Calculated properties

Formula & Space group & System & Functional & Remark & Result \\
\hline
N on O's site in amorphous In-Ga-Zn oxide (In:Ga:Zn = 5:1:6) & - & Fermi level at the conduction band minimum, against ½N2 and ½O2 & DFT (r2SCAN) & a learned potential made the glass; not checked against measurements, and a related check on crystals missed & standard deviation over sites of the formation energy (charge +1) 0.44 eV; standard deviation over sites of the formation energy (charge -1) 0.28 eV \\
amorphous InGaZnO4 (cooled at 3 K/ps) & - & O atom (bonded to 1 Ga and 2 Zn; 3.33 Å from the defect) at an O vacancy holding one H (charge +1; as H on metal; the missing O was bonded to 2 In and 1 Ga; nearest metals Ga at 1.8 Å, In at 2.0 Å, In at 2.4 Å, Zn at 3.2 Å and Zn at 3.3 Å) & DFT (r2SCAN) & such values missed their lab check; a learned potential made the glass & quadrupole coupling C_Q of ¹⁷O 3.65 MHz; field-gradient asymmetry η 0.07 \\
Si–O bond cleavage in Si(OSiH$_{3}$)(OH)$_{2}$-OSiH$_{3}$ (SiO$_{2}$ cluster model) by HF with HCl in aqueous solution & - & microsolvated by 3 additional H2O, c(preassociated etchant) = 1 mol/L, associative path & r²SCAN-D4/SMD//B3LYP-D4 & this method missed its lab check & Gibbs energy of the reactant complex relative to the separated reactants (25 °C) 11.9 kJ/mol; Gibbs energy of the first transition state relative to the separated reactants (Si-F forms and 3 H transfers, 25 °C) 57.3 kJ/mol; Gibbs energy of the first intermediate relative to the separated reactants (adduct, 25 °C) 24.0 kJ/mol; Gibbs energy of the second intermediate relative to the separated reactants (adduct, 25 °C) 39.9 kJ/mol; Gibbs energy of the third intermediate relative to the separated reactants (adduct, 25 °C) 36.0 kJ/mol; Gibbs energy of the fourth transition state relative to the separated reactants (Si-O breaks, 25 °C) 37.8 kJ/mol \\
Cl adatom on freestanding monolayer WSe$_{2}$ & - & adsorbate loading of 0.66 per nm² & ωB97M-V//r²SCAN+rVV10 & not checked against measurements & adsorption energy (negative if bound) -0.60 eV; adsorption energy (against half a free Cl2 molecule) 0.65 eV \\
Ir & Fm-3m & N-O pair (interstitial N and O off-centre on a vacant Ir site), 108-site supercell & PBEsol on rescaled r²SCAN geometries & not checked against measurements; may include binding to the vacancy beside O; the interaction reaches far, so further shells and periodic images may matter; only an order of magnitude, with no vibrational entropy & log10 of the equilibrium pairing constant (the pairs' concentration over the product of the lone atoms', all per host atom, in dilute solution at 100 °C) 12.9; log10 of the equilibrium pairing constant (the pairs' concentration over the product of the lone atoms', all per host atom, in dilute solution at 400 °C) 7.1 \\
wurtzite GaN & P63mc & Ti on Ga's site, charge 0, spin 1/2, about Cs symmetry, nucleus: Ga with 4 N at 1.94 to 1.96 Å, 3.16 Å from the atom with the most spin, mean of 2 alike & hybrid DFT (HSE06) & the isotropic part lacks core polarization & principal ⁶⁹Ga hyperfine value (smallest in size) 60.5 MHz; principal ⁶⁹Ga hyperfine value (middle in size) 61.1 MHz; principal ⁶⁹Ga hyperfine value (largest in size) 66.7 MHz \\
amorphous Na2Si2O5 & - & reaction Na-O + H2O → Na-OH + H-O of one molecule with one Na-O bond, at one 2.2 Å bond picked as typical, with the attacked Na bonded to 6 O, and the leaving O to 1 Si and 3 Na at angles of 93°, 103° and 124° to the bond & PBE0-D3(BJ) on r²SCAN+rVV10 geometries & barely checked against measurements; a learned potential made the glass; other bonds change too; probably about 0.2 eV too low, to judge by coupled cluster on molecules; the search is unsure in glasses with a metal; the attacked bond doesn't fully break & transition-state energy (relative to the free gas and the empty glass) 0.36 eV \\
the gas-phase dissociative ionization e⁻ + Mg(CF3)Cl → MgCl + CF3⁺ + 2 e⁻ & - & - & B2GP-PLYP-D3(BJ)//ωB97X-D3(BJ) & not checked against measurements & thermochemical threshold energy at 0 K 11.76 eV \\
Li–In pair (neutral atoms, isolated) & - & spin-polarized (unrestricted), lowest state found & scalar-relativistic r²SCAN & - & expectation value of S² (0.35 Å apart) 2.02; expectation value of S² (0.4 Å apart) 2.02; expectation value of S² (0.45 Å apart) 2.01; expectation value of S² (0.5 Å apart) 2.01; expectation value of S² (0.6 Å apart) 2.01; expectation value of S² (0.7 Å apart) 2.01 \\
Nb–I pair (neutral atoms, isolated) & - & spin-polarized (unrestricted), lowest state found & scalar-relativistic r²SCAN & - & net number of unpaired spins (0.9 Å apart) 0.00; net number of unpaired spins (1 Å apart) 2; net number of unpaired spins (1.1 Å apart) 2; net number of unpaired spins (1.2 Å apart) 0.00; net number of unpaired spins (1.3 Å apart) 0.00; net number of unpaired spins (1.4 Å apart) 2 \\
hafnium zirconate & Pc, no. 7 & substitutional C impurity at the O site complexed with a substitutional F impurity at the O site (CO–FO), ordered alloy, lowest-energy configuration for each charge state & DFT (r2SCAN) & one charge would lose its carrier to a band; not checked against measurements & transition level above valence band (-1/-2) 4.67 eV; pressure coefficient of the transition level's height above the valence band (-1/-2) 19 meV/GPa; pressure coefficient of the transition level's depth below the conduction band (-1/-2) -6 meV/GPa \\
AlN & P63mc & ordered alloy with Ge on 1 of 8 Al sites, wurtzite structure, neutral Al7GeN8 cell of symmetry P3m1, in shear on (10-10) along [-12-10], other stresses relaxed & DFT (r2SCAN) & run without spin, though a magnetic state lies lower at the highest stress & strain normal to the plane (at 17.5% shear strain) 2.5 %; strain normal to the plane (at 21% shear strain) 3.1 %; strain normal to the plane (at 24.5% shear strain) 3.8 %; strain normal to the plane (at 28% shear strain) 4.3 % \\
the reaction cyclo[CH2CH2CH2CH2CH2CH2]* → cyclo[CH2CH2CH2CH2CH2CH]* + H* on Al-terminated γ-TiAl(110) & - & - & rev-vdW-DF2 & - & C-H distance in the transition state (breaking bond) 1.64 Å; magnitude of the transition state's imaginary frequency (rigid slab) 1279 cm-1; net Bader charge on the adsorbate in the transition state -0.76 e; zero-point correction to the forward barrier -0.20 eV \\
amorphous Ga-Zn oxide (Ga:Zn = 2:1) & - & O atom (neighbours Ga at 1.84 Å (which has 4 O), Zn at 1.91 Å (4 O), Zn at 1.99 Å (5 O); 2.96 Å from the defect) at an O vacancy holding one H (charge 0; as H on metal; the missing O was bonded to 3 Ga; nearest metals Ga at 1.5 Å, Ga at 2.0 Å, Ga at 2.7 Å, Zn at 2.8 Å and Zn at 3.4 Å) & HSE06 on r²SCAN geometries & a learned potential made the glass; this form is never the stable one in HSE06 & net s spin on the atom (in its PAW sphere) 0.008 electrons; net p spin on the atom (in its PAW sphere) 0.078 electrons \\
β-phase Si$_{3}$N$_{4}$(0001) covered by 6.0 OH and 6.0 NH per nm² & - & reaction O-[C3H9Si]* + MoO2Cl2 → O-MoOCl2(O[C3H9Si])* at a full inhibitor layer of (dimethylamino)trimethylsilane (bound by SiMe3(NMe2) + H* → SiC3H9* + C2H7N; 2.0 per nm²), less one molecule per cell,, 1.50 nm² supercell, gas pressure 10 Pa & transition-state theory on optB88-vdW//r²SCAN+rVV10 & not checked against measurements; an unconfirmed saddle; the slab has a lower form; with estimated vibrations & log10 of the rate constant of the reaction from the adsorbed state in s⁻¹ (400 °C) -6.4 \\
Ni(dmap)2 adsorbed on Al/Ni-terminated NiAl(110) & - & dmap: 1-dimethylamino-2-propoxide & rev-vdW-DF2 & - & shortest bond from adsorbate O to surface Al 1.83 Å; C-C bond length within the adsorbate 1.52 Å; longest Ni-O bond length within the adsorbate 2.02 Å; C-O bond length within the adsorbate 1.43 Å; longest Ni-N bond length within the adsorbate 2.20 Å; longest C-N bond length within the adsorbate 1.49 Å \\
sinoite (disilicon dinitride oxide) & - & substitutional Ge impurity at the Si site (GeSi), charge -1, spin 1/2, about C1 symmetry, nucleus: Ge with 1 O at 1.89 Å and 3 N at 1.89 to 1.95 Å, part of the defect and with the most spin & r²SCAN on HSE06 geometries & this charge is never the stable one & quadrupole coupling eQVzz/h of ⁷³Ge 28.0 MHz; net spin on the atom (in its Voronoi cell) 0.423 electrons \\
Si-rich a-SiN:H with 13 at.% H (Si$_{52}$N$_{56}$H$_{16}$ model) & - & reaction Si-H + HF → Si-F + H2 of one molecule with one Si-H bond, lowest among the bonds of this kind examined & r²SCAN+rVV10 & barely checked against measurements; the glass is a bond-switching model; probably about 0.2 eV too low, to judge by coupled cluster on molecules & transition-state energy (relative to the free gas and the empty glass) 0.48 eV \\
bare W(110) & - & reaction Hf(NO3)4 → HfN4O12* (with its ring open) at a full inhibitor layer of acetic acid (bound by AcOH → C2H3O2* + ½ H2; 7.4 per nm²), 1.48 nm² cell, gas at 10 Pa & transition-state theory on rev-vdW-DF2//r²SCAN+rVV10 & not checked against measurements; a higher saddle may lie on the way; an unconfirmed saddle; its electronic state is in doubt; other bonds change too; the inhibitors move aside, over an unknown barrier; with estimated vibrations & log10 of the reverse rate constant in s⁻¹ (250 °C) -4.4; log10 of the reaction probability per collision (250 °C) -3.3 \\
strained Si(001)-2x1:H (−3.0% in-plane, negative for compression) & - & reaction SiCl2(g) + H* → SiHCl2* (insertion in a surface bond) at a surface Si atom, 2.22 nm² simulation cell & RPBE//r²SCAN+rVV10 & not checked against measurements & adsorption energy before reaction (negative if bound) 0.39 eV; reaction energy (from the separated reactants to the product) -1.05 eV \\
LuNiAl$_{4}$ & Cmcm, no. 63 & r2SCAN-relaxed structure, a < c < b & LAK + Boltzmann transport with a constant mean free path & the same calculation in r2SCAN missed its lab check; so anisotropic that a polycrystal's value can lie far from the mean & ordinary weak-field Hall coefficient at 295 K (negative if electron-like) (field along a) 1.56 ×10⁻¹⁰ m³/C; ordinary weak-field Hall coefficient at 295 K (negative if electron-like) (field along b) 1.62 ×10⁻¹⁰ m³/C; ordinary weak-field Hall coefficient at 295 K (negative if electron-like) (field along c) 1.51 ×10⁻¹⁰ m³/C; ordinary weak-field Hall coefficient at 295 K (negative if electron-like) (averaged over directions) 1.56 ×10⁻¹⁰ m³/C \\
gaseous Mo(CO)4(NMe3) & - & name: tetracarbonyl(trimethylamine)molybdenum & B2GP-PLYP-D3(BJ)//ωB97X-D3(BJ) & not checked against measurements & vertical ionization energy 7.63 eV; adiabatic ionization energy (the cation is rearranged) 7.34 eV; vertical electron affinity 0.82 eV; adiabatic electron affinity 1.08 eV; anion vertical detachment energy 1.39 eV \\
carbon & Fd$\bar{3}$m, no. 227 & substitutional Cu (CuC), charge +1, spin 1, about C3v symmetry, nucleus: Cu with 7 C at 1.79 to 2.48 Å, part of the defect and with the most spin & DD-PBE0 on HSE06 geometries & transition-metal guests' couplings missed their lab check; the orbital term is left out, and may be large & axial ⁶³Cu hyperfine coupling b (A∥ = a + 2b) -86.8 MHz \\
amorphous In-Ga-Zn-O (In:Ga:Zn = 3:2:1) & - & O atom (bonded to 1 In, 2 Ga and 1 Zn at 1.89 to 2.24 Å), no defects, quench #2 & DFT (r2SCAN) & such values missed their lab check; a learned potential made the glass & quadrupole coupling C_Q of ¹⁷O -1.84 MHz; field-gradient asymmetry η 0.82 \\
reaction chain-C6* → 2 CCC* on Ni/Si-terminated NiSi(111) & - & chain-C6: a chain of bare carbon atoms & harmonic transition-state theory on rev-vdW-DF2 & this method missed its lab check on barriers; the surface itself rearranges; the barrier may be too low, as DFT didn't follow the whole path & log10 of the forward rate constant in s⁻¹ (200 °C) -2.7; log10 of the forward rate constant in s⁻¹ (300 °C) 0.2; log10 of the forward rate constant in s⁻¹ (400 °C) 2.2; log10 of the backward rate constant in s⁻¹ (300 °C, per site at unit coverages) -6.1 \\
the reaction MoNF3* → MoNF2* + F* on Mo/N-terminated β-Mo2N(001) & - & - & harmonic transition-state theory on optB88-vdW//rev-vdW-DF2 & the same calculation in rev-vdW-DF2 missed its lab check on barriers & log10 of the forward rate constant in s⁻¹ (200 °C) 4.9; log10 of the forward rate constant in s⁻¹ (300 °C) 6.3; log10 of the forward rate constant in s⁻¹ (400 °C) 7.3; log10 of the backward rate constant in s⁻¹ (300 °C, per site at unit coverages) 10.0 \\
gas-phase dissociation WMe → W + CH3 & - & - & B2GP-PLYP-D3(BJ)//ωB97X-D3(BJ) & not checked against measurements; a ground state's spin is unsure & bond dissociation energy at 0 K 2.75 eV \\
a-Ga-Zn-O (cation ratio Ga:Zn = 5:1) & - & O atom (bonded to 3 Ga; 3.94 Å from the defect) at interstitial H (charge +1; as a hydroxyl; nearest metals Ga at 2.5 Å, Ga at 2.5 Å, Zn at 2.6 Å, Zn at 2.9 Å and Ga at 3.1 Å) & DFT (r2SCAN) & not checked against measurements; a learned potential made the glass; without the cell's charged background, about 0.2 eV higher per unit of positive charge; with the core hole its sign may differ & initial-state O 1s binding-energy shift (relative to its element's mean in the defect-free film) -0.11 eV; initial-state O 1s binding-energy shift (relative to the same atom without the defect) 0.16 eV \\
isolated slab with 6 metal-atom layers built from bulk P21/c ZrO$_{2}$ in the (100) orientation & - & 2 O_ads (peroxide)/28 Å² on each face & PBEsol on r²SCAN+rVV10 geometries & not checked against measurements & surface energy (mean of both faces, relative to the crystal and free O2 at 0 K) 1.80 J/m²; energy relative to the bulk monoclinic (P21/c) phase and free O2 at 0 K 517.4 meV per cation; energy change from the bare film (per O added as a peroxide, taking up O2, negative if favorable) 0.172 eV; magnitude of the difference between its faces' vacuum levels 0.00 eV \\
zinc-blende aluminium arsenide & - & substitutional H impurity at the As site (HAs), neutral, off-site H, vacancy–interstitial-like, defect concentration 1×10²⁰ cm⁻³ & HSE06 (partly with r²SCAN force constants) + T-matrix and Boltzmann transport & the same calculation in r2SCAN missed its lab check & mean phonon-defect scattering rate (0.5 THz) 0.079 ns⁻¹; mean phonon-defect scattering rate (1 THz) 1.5 ns⁻¹; mean phonon-defect scattering rate (1.5 THz) 11 ns⁻¹; mean phonon-defect scattering rate (2 THz) 60 ns⁻¹; mean phonon-defect scattering rate (3 THz) 76 ns⁻¹; mean phonon-defect scattering rate (4 THz) 91 ns⁻¹ \\
gas-phase reaction HBr → Br + H & - & - & a collision-limit estimate on PBE0-D3(BJ) with Lindemann falloff & not checked against measurements & log10 of an upper bound on the rate constant in s⁻¹ (300 °C, in 100 Pa of N2) -25.1 \\
anti-aligned SnSe$_{2}$ bilayer in the AbC AcB registry & - & compressive normal stress of 1 GPa across the layers, letters run bottom to top, capital letters denote anions & rev-vdW-DF2 with spin-orbit coupling & not checked against measurements & valence band maximum relative to the vacuum above (at Γ) -6.022 eV; share of the valence band maximum on layer 1 from the bottom 65 %; share of the valence band maximum on layer 2 from the bottom 35 %; conduction band minimum relative to the vacuum above (at M) -5.505 eV; share of the conduction band minimum on layer 1 from the bottom 32 %; share of the conduction band minimum on layer 2 from the bottom 68 % \\